Calculated properties

Formula & Symmetry & Theory & Energy of formation [eV/atom] \\
\hline
ScPd$_{2}$Al intermetallic & No. 123 & DFT-r2SCAN & -0.89 \\
C10H18P2Sn & C2/c & r2SCAN+rVV10 & -0.06 \\
lanthanum copper germanide La$_{4}$Cu$_{3}$Ge & No. 25 & DFT-r2SCAN & -0.34 \\
alpha-Ho$_{2}$O$_{7}$Si$_{2}$ & - & DFT-r2SCAN & -3.53 \\
mercury niobium chloride Hg$_{2}$NbCl$_{5}$ & No. 107 & r2SCAN+rVV10 & -1.12 \\
thallium indium gallium iodide TlInGa$_{2}$I$_{8}$ & No. 119 & r2SCAN+rVV10 & -0.56 \\
Ca$_{2}$Pt$_{5}$Be$_{4}$ intermetallic & No. 69 & DFT-r2SCAN & -0.87 \\
La$_{2}$RuSn$_{2}$ intermetallic & No. 12 & DFT-r2SCAN & -0.68 \\
strontium cadmium platinum oxide Sr$_{2}$CdPtO$_{6}$ & No. 14 & DFT-r2SCAN & -1.72 \\
lithium neptunium tin selenide Li$_{2}$NpSn$_{3}$Se$_{6}$ & No. 12 & r2SCAN+rVV10 & -0.96 \\
barium vanadium selenide Ba$_{2}$VSe$_{5}$ & No. 8 & r2SCAN+rVV10 & -1.44 \\
platinum bromide PtBr & No. 166 & r2SCAN+rVV10 & -0.24 \\
perovskite O$_{3}$ScTb & - & DFT-r2SCAN & -3.87 \\
rubidium indium tin arsenide RbInSnAs$_{2}$ & No. 12 & r2SCAN+rVV10 & -0.39 \\
As$_{2}$F$_{12}$Ni & No. 2 & r2SCAN+U+rVV10 & -2.29 \\
PaPuO4 & I41/amd & DFT-r2SCAN & -3.86 \\